{"formula": "otherwise clean GaP(001)-2×4 with mixed dimers", "case": "reaction AsH2C(CH3)3(g) + Cl* → AsHC(CH3)3* + HCl(g) (exchange with a surface group; the molecule's H atom bonds to the surface group's Cl atom, and the rest of the molecule stays on the surface) at a surface Ga atom, a neighbouring P bears H, 2.36 nm² cell", "xc": "r2SCAN+rVV10", "out-of-plane dipole moment change per cell from the starting surface to the transition state (outward positive) [e Å]": 0.53, "outward dipole of the supercell after the reaction and removal of any gaseous by-product, minus that of the pre-reaction surface [e Å]": 0.58}
{"formula": "bare AlN(10-10)", "case": "reaction AsH3(g) → AsH2* + H* (dissociative adsorption; AsH2 goes to the Al atom and H to the N atom) at two top atoms that face each other across a trough (bare Al and bare N), 1.23 nm² cell", "xc": "r2SCAN+rVV10", "out-of-plane dipole moment change per cell from the starting surface to the transition state (outward positive) [e Å]": 0.30, "dipole change Δp along the outward normal, adsorbed products vs. surface before the step [e Å]": -0.25}
{"formula": "Ge(111) surface with each topmost Ge atom bonded to one H atom", "case": "etch step Cl2(g) → Cl (on a further Ge) + Cl (on a further Ge), with the surface's Ge-Ge and Ge-Ge parted, and Ge-H formed (the first reaction of Cl2 near the Ge-Ge back bond of (*Ge)GeCl3; once the site has reacted with 2 HCl), 1.25 nm² cell", "xc": "r2SCAN+rVV10", "change in surface-normal dipole per cell at the TS vs. the pre-reaction surface (outward positive) [e Å]": -0.60, "shift in the cell's outward dipole moment in the adsorbed-product state, referenced to the surface before the step [e Å]": -0.14}
{"formula": "otherwise H-terminated 4H-SiC(11-20)", "case": "reaction GeH4(g) → GeH3* + H* (dissociative adsorption; GeH3 goes to the C atom and H to the Si atom) at two bonded surface atoms (bare Si and bare C), 1.07 nm² cell", "xc": "r2SCAN+rVV10", "out-of-plane dipole moment change per cell from the starting surface to the transition state (outward positive) [e Å]": 0.25, "dipole change Δp along the outward normal, adsorbed products vs. surface before the step [e Å]": 0.01}